compound, system, theory, remark, Cl-Si bond length within the adsorbate [Å], Si-Si bond length within the adsorbate [Å]
"Si2Cl6 on the CH2CHCH2-modified NiSi2(111) slab (silicon termination, initial CH2CHCH2 surface density 5.2 per nm²)", supercell area of 1.15 nm², rev-vdW-DF2, the surface itself rearranges; the layer has a lower arrangement that the search missed; the search may have missed a lower arrangement of the layer, 2.05, 2.37